First-principles data

pristine copper (111) substrate, C atom (bonded to 2 H, C and Al; one of 2 alike) of intact adsorbed AlEt3, areal coverage of 1.14 per square nanometer | r²SCAN ΔSCF on r²SCAN+rVV10 geometries (remark: not checked against measurements) | core-level C 1s binding-energy shift (relative to C bonded to 2 H, C and Al in gaseous AlEt3, after adding the adsorbate-free surface's work function): -1.49 eV | initial-state part of the C 1s shift (relative to C bonded to 2 H, C and Al in gaseous AlEt3, after adding the adsorbate-free surface's work function): 0.72 eV | final-state (screening) part of the C 1s shift (relative to C bonded to 2 H, C and Al in gaseous AlEt3, after adding the adsorbate-free surface's work function): -2.21 eV
prereaction complex for the insertion MoOCl4(g) + SiF2(g) → MoO(SiClF2)Cl3(g), spin singlet | r²SCAN-D4//ωB97X-D3(BJ) (remark: not checked against measurements) | enthalpy change from the free reactants at 298 K: -33.1 kJ/mol